Computed values

At the PBEsol level, the (010) surface of Ba2AgIn2 (C2/m) (10.4 Å film) shows a mean distance to the nearest neighbour of 2.979 Å, a distance between the film's outermost nuclei of 8.306 Å and a shortest distance between two atoms of 2.744 Å.
According to PBEsol, the (110) facet of Ir$_{2}$Co$_{3}$ (I4/mmm) (thickness t = 5.6 Å) has a mean distance to the nearest neighbour of 2.414 Å, a distance between the film's outermost nuclei of 3.656 Å and a shortest distance between two atoms of 2.337 Å.
At the PBEsol level, a (001) film of Ba2Sr2Zn (about 13 Å thick (on the ordered crystal's own axes), with La for the outermost Sr) shows a mean distance to the nearest neighbour of 3.591 Å, a height between the outermost atoms of 8.695 Å and a distance from a replaced site to the nearest atom of the rest of the film of 3.829 Å.
At the r²SCAN level, the (11$\bar{2}$0) facet of IrRh$_{2}$CoAl$_{4}$ (R$\bar{3}$m) (thickness t = 8.3 Å) shows a mean distance to the nearest neighbour of 2.491 Å, a distance between the film's outermost nuclei of 6.418 Å and a shortest distance between two atoms of 2.419 Å.
According to PBEsol, the (100) surface of Cu2MnSiS4 (I-42m) (10.6 Å film) has a mean distance to the nearest neighbour of 2.167 Å, a distance between the film's outermost nuclei of 10.74 Å and a shortest distance between two atoms of 2.059 Å.
At the r²SCAN level, the (11$\bar{2}$0) facet of PtNi$_{2}$Cu$_{3}$ (P$\bar{6}$m2) (thickness t = 5.2 Å) shows a mean distance to the nearest neighbour of 2.406 Å, a distance between the film's outermost nuclei of 4.158 Å and a shortest distance between two atoms of 2.296 Å.
At the HSE06 level, the (110) facet of Tl$_{2}$ReCl$_{2}$Br$_{4}$ (C2/m) (thickness t = 23.0 Å) (remark: not the ground state) shows a mean distance to the nearest neighbour of 2.644 Å, a distance between the film's outermost nuclei of 21.16 Å and a shortest distance between two atoms of 2.344 Å.
At the r²SCAN level, the (010) facet of Sc$_{3}$Te$_{2}$S$_{2}$ (C2/m) (thickness t = 9.4 Å) shows a mean distance to the nearest neighbour of 2.593 Å, a distance between the film's outermost nuclei of 8.479 Å and a shortest distance between two atoms of 2.474 Å.